First-principles data

r2SCAN+rVV10 run on cubic Al₄Sb₃As (space group P4̄3m), Rh_Al, ordered phase of the alloy finished: Bader charge on Rh for defect charge state q = +1 = -0.30 e